{"formula": "monoclinic AlCu₂ScO₄", "sg": "C2/m, monoclinic", "xc": "DFT-PBEsol", "formation energy [eV per atom]": -2.23}
{"formula": "Ti5Nb2C3N4", "sg": "R3m", "case": "O substituting for N (site 4 of 4), 25% O", "xc": "DFT (LDA)", "density of states within about 0.4 eV of the Fermi level [states/eV per atom]": 0.374}
{"formula": "V2CAs", "sg": "P63/mmc", "xc": "DFT-PBEsol", "density of states within about 0.2 eV of the Fermi level [states/eV per atom]": 0.604}
{"formula": "monoclinic GeSi₃C₃Sn", "sg": "Cm, monoclinic", "xc": "DFT-PBEsol", "lattice constant a [Å]": 6.786, "lattice constant b [Å]": 6.880, "lattice constant c [Å]": 5.756, "density [g/cm³]": 4.677, "mean distance to the nearest neighbour [Å]": 1.999, "β of the conventional cell [°]": 124.6}